Task: estimate the r²SCAN result for SrMg2Pd [R3m].
Answer: V/N 27.1 Å^3/atom